Calculated properties

With LAK ΔSCF on r²SCAN geometries, we obtain for an O atom (neighbours Ga at 1.86 Å (which has 4 O), Ga at 1.93 Å (3 O), Zn at 2.06 Å (5 O), In at 2.51 Å (5 O); 2.58 Å from the defect) at an O vacancy holding one H (charge +1; as H on metal; the missing O was bonded to 2 In, 1 Ga and 1 Zn; nearest metals Ga at 1.8 Å, Zn at 2.2 Å, In at 2.6 Å, In at 2.8 Å and Ga at 3.3 Å) in amorphous InGaZnO4 quenched at 270 K/ps (remark: not checked against measurements; a learned potential made the glass; without the cell's charged background, about 0.2 eV higher per unit of positive charge) an O 1s BE shift vs. mean O BE of the defect-free film of 0.41 eV.